Computed values

Within DFT (r2SCAN), CuPt-ordered Ga₂AsP(01-18) surface (space group R3m, no. 160) is found to have a surface energy per unit area of 0.80 J m⁻².
Within DFT (r2SCAN), Pd₆HfSc (space group P4/mmm, no. 123) is found to have a polarization-dependent reflectance difference (555 nm) of 0 points.